## CuAu-ordered GaAlAs2 (space group P-4m2), Ce replacing Al (CeAl), alloy with ordered site occupancies
HSE06 hybrid DFT results
d_min(Ce–As), q = 0: 2.81 angstrom
Ce dopant offset from the lattice site at q = 0: 0.06 angstrom